Simulation summary

We ran HSE06 on r2SCAN geometries on an O atom (bonded to 2 In and 1 Ga; 3.19 Å from the defect) at an O vacancy (charge 0; the missing O was bonded to 3 In and 1 Ga; nearest metals In at 1.7 Å, Ga at 2.1 Å, In at 2.3 Å, In at 2.4 Å and Ga at 3.0 Å) in a-In-Ga-O (cation ratio In:Ga = 1:2) (remark: such values missed their lab check; a learned potential made the glass) and found that its nuclear quadrupole coupling constant C_Q of ¹⁷O is 4.73 MHz. We ran r2SCAN on an O atom (bonded to 2 In and 2 Zn; 3.47 Å from the defect) at an O vacancy with one H 2.7 Å away (charge -1; as H on metal; the missing O was bonded to 1 In and 3 Zn; the metals nearest to the vacant site are In at 1.4 Å, Zn at 2.2 Å, Zn at 2.4 Å, Zn at 3.0 Å and In at 3.2 Å) in InGaZnO4 with an amorphous structure (remark: such values missed their lab check; a learned potential made the glass; metals trap two of the electrons, and in HSE06 such forms are almost never as stable as charge +1; includes a lasting rearrangement of the glass) and found that its nuclear quadrupole coupling constant C_Q of ¹⁷O is 3.64 MHz and its ηQ is 0.71. When an O atom (bonded to 3 In; 2.68 Å from the defect) at interstitial H (charge -1; as H on metal; nearest metals In at 1.8 Å, In at 1.9 Å, In at 2.1 Å, Zn at 3.1 Å and In at 3.4 Å) in a-In-Zn-O (cation ratio In:Zn = 5:1) is calculated with HSE06 on r2SCAN geometries (remark: such values missed their lab check; a learned potential made the glass; the structure isn't a minimum in HSE06; usually not the lowest form at this charge), the nuclear quadrupole coupling constant C_Q of ¹⁷O is 5.49 MHz. We ran HSE06 on r2SCAN geometries on an O atom (bonded to 3 In and 1 Zn; 3.71 Å from the defect) at interstitial H (charge +1; as a hydroxyl; nearest metals Zn at 2.2 Å, In at 2.6 Å, In at 2.7 Å, In at 2.7 Å and In at 2.9 Å) in amorphous In-Zn oxide (In:Zn = 1:1) (remark: such values missed their lab check; a learned potential made the glass) and found that its nuclear quadrupole coupling constant C_Q of ¹⁷O is -2.17 MHz. When an O atom (bonded to 1 In and 2 Ga at 1.81 to 2.13 Å) in amorphous In-Ga-Zn oxide (In:Ga:Zn = 1:2:1) (defect-free, quenched sample 7) is calculated with r2SCAN with semicore states (remark: such values missed their lab check; a learned potential made the glass), the nuclear quadrupole coupling constant C_Q of ¹⁷O is 5.89 MHz. We ran LAK on r2SCAN geometries on an O atom (neighbours Ga at 1.86 Å (which has 5 O), Ga at 1.88 Å (4 O), Ga at 2.01 Å (4 O); 2.1 Å from the defect) at an O vacancy (charge +2; the missing O was bonded to 3 Ga; nearest metals Ga at 1.9 Å, Ga at 2.2 Å, Ga at 2.9 Å, Ga at 3.0 Å and Ga at 3.2 Å) in Ga2O3 with an amorphous structure (remark: such values missed their lab check; a learned potential made the glass; includes a lasting rearrangement of the glass) and found that its nuclear quadrupole coupling constant C_Q of ¹⁷O is 4.97 MHz and its ηQ is 0.50. When an O atom (bonded to 1 Ga and 2 Zn at 1.80 to 1.90 Å) in a-Ga-Zn-O (cation ratio Ga:Zn = 1:5) (melt-quench model no. 3, without defects) is calculated with LAK on r2SCAN geometries (remark: such values missed their lab check; a learned potential made the glass), the nuclear quadrupole coupling constant C_Q of ¹⁷O is 4.06 MHz. We ran LAK on r2SCAN geometries on an O atom (bonded to 1 Ga and 2 Zn; 2.69 Å from the defect) at interstitial H (charge -1; as H on metal; nearest metals Zn at 1.6 Å, Zn at 1.6 Å, Ga at 3.0 Å, Zn at 3.5 Å and Zn at 3.6 Å) in a-Ga-Zn-O (cation ratio Ga:Zn = 1:2) (remark: such values missed their lab check; a learned potential made the glass; usually not the lowest form at this charge; includes a lasting rearrangement of the glass) and found that its nuclear quadrupole coupling constant C_Q of ¹⁷O is 4.60 MHz.